DFT results

r2SCAN meta-GGA predicts that NaGaAlSnAs3 (space group R3m) has a shear modulus of 24 GPa and a Young's modulus of 60 GPa.